First-principles data

## antifluorite dipotassium sulfide, (111) slab, film thickness 4.2 Å
TPSS results
calculated Eg: 2.1 eV

## zinc-blende aluminum arsenide in F-43m
HSE results
calculated Eg: 2.2 eV
experimental value: band gap 2.15 eV (zincblende, 300 K, indirect, excitonic gap, photoluminescence)

## HfZrTi2VN5 in Imm2
GGA-PBE results
calculated Eg: 0.0 eV

## LaSc4InN6 in C2/m
HSE results
calculated Eg: 1.9 eV